DFT results

Crystal, Symmetry, Case, Functional, Remark, Result
Ni3Si, Pm-3m, -, r²SCAN, -, "near-Fermi-level density of states (DOS, window half-width ≈ 0.2 eV) 0.546 states/eV per atom; ⟨v_F⟩ 1.582 10⁵ m/s"
MgAuZn2, P4/mmm, -, vdW-DF-cx, -, "near-Fermi-level density of states (DOS, window half-width ≈ 0.2 eV) 0.289 states/eV per atom; ⟨v_F⟩ 11.96 10⁵ m/s"
TiO, P-6m2, -, HSE, -, "near-Fermi-level density of states (DOS, window half-width ≈ 0.2 eV) 0.016 states/eV per atom"
Ta3Pd2, I4/mmm, with the lattice vectors of V3Pd2, GGA-PBEsol, -, "near-Fermi-level density of states (DOS, window half-width ≈ 0.2 eV) 0.602 states/eV per atom; direction-averaged Drude plasma frequency 6.021 eV; Drude ħω_p (ab-plane component) 6.715 eV; free-carrier plasma energy in the c direction 4.311 eV; (ρλ)_avg over directions 8.948 10⁻¹⁶ Ω m²; ρ_0λ within the basal plane 6.995 10⁻¹⁶ Ω m²"
Sn3Se4Te2, P-3m1, -, LDA, -, "near-Fermi-level density of states (DOS, window half-width ≈ 0.2 eV) 0.299 states/eV per atom"
Lu2S, P63mc, -, r²SCAN+SOC, -, "near-Fermi-level density of states (DOS, window half-width ≈ 0.2 eV) 0.796 states/eV per atom"
RbTcF6, Fm-3m, "+3% equibiaxial strain in (110), other strain components zero", GGA-PBEsol, "doubtful: the average over energy may be far from the value at the Fermi level itself, and can even change the other way", "near-Fermi-level density of states (DOS, window half-width ≈ 0.2 eV) 2.079 states/eV per atom"
Pt2NiAl, P4/mmm, -, optPBE-vdW, -, "near-Fermi-level density of states (DOS, window half-width ≈ 0.2 eV) 0.953 states/eV per atom; ⟨v_F⟩ 2.775 10⁵ m/s"
Sc3Zn2In, P4/mmm, -, vdW-DF2, -, "near-Fermi-level density of states (DOS, window half-width ≈ 0.2 eV) 0.875 states/eV per atom"
TiNiIrSn, I-4m2, -, AM05, "doubtful: the average over energy may be far from the value at the Fermi level itself, and can even change the other way", "near-Fermi-level density of states (DOS, window half-width ≈ 0.2 eV) 0.752 states/eV per atom; ⟨v_F⟩ 1.472 10⁵ m/s; spin polarisation near the Fermi level 1.37 %"
CaCu2Zn3, P6/mmm, -, HISS, -, "near-Fermi-level density of states (DOS, window half-width ≈ 0.2 eV) 0.341 states/eV per atom"
Al3BP3Sb, P3m1, under 6 GPa pressure, TM, -, "near-Fermi-level density of states (DOS, window half-width ≈ 0.2 eV) 0.175 states/eV per atom"